Simulation summary

Formula & Symmetry & Functional & Net magnetic moment [μB/atom] \\
\hline
CuIrO3 & P21212, #18 & r2SCAN & 0.00 \\
copper aluminate (CuAl2O4) & C2/m, #12 & r2SCAN+U+rVV10 & 0.00 \\
SrAlC2 & R-3m, #166 & r2SCAN & 0.00 \\
Ag4P3 & P-1, #2 & r2SCAN+rVV10 & 0.00 \\
barium monoxide (BaO) & F-43m, #216 & r2SCAN & 0.00 \\
Hf2TiN4 & Fd-3m & r2SCAN & 0.00 \\
FeSc2TaS6 & Cmc21, #36 & r2SCAN+rVV10 & 0.00 \\
Cu2MnSnO4 & C2/m, #12 & r2SCAN+U & 0.00 \\